When CsS6TaTi2(11-22) surface (space group No. 193) is calculated with r²SCAN, the specific surface energy is 0.36 J m⁻².